First-principles data

Al$_{2}$MnV in F-43m, uniaxial ε_[110] = -3%, ε$_{⊥}$ = 0
functional: HISS
remark: doubtful: the gap is so narrow that the bands may be crossed or inverted
computed smallest direct gap: 0.613 eV